Formula; System; Theory; Remark; Transition-state destabilisation relative to the clean surface, both energies referenced to the gas (positive = less stable) [eV]
*MoBr₄ → *MoBr₃ + *Br on Mo(110) predosed with zinc to 14.3 atoms nm⁻²; surface cell area 1.12 nm²; rev-vdW-DF2; "this method missed its lab check on clean surfaces' barriers; the clean surface's value is doubtful"; 4.50
reaction Ru(CH2CHCH2)2(cod)* → Ru(cyclo[CCH2CH2CHCHCH2CH2CH])(CH2CHCH2)2* + H* on Ru(0001) precovered with 7.5 CO per nm²; 1.59 nm² cell, cod: 1,5-cyclooctadiene; rev-vdW-DF2; "this method missed its lab check on clean surfaces' barriers; the barrier may be too high, as the path starts above the reactants' lowest state; the clean surface's value is doubtful"; 0.60